DFT results

Mo4Se3Te5 in Pm, P = 4 GPa by r2SCAN+D3(BJ) -> calculated electronic band gap 0.0 eV